intermetallic LaNiCuZn (space group R3m) was studied in r²SCAN, where its bulk elastic modulus equals 82 GPa.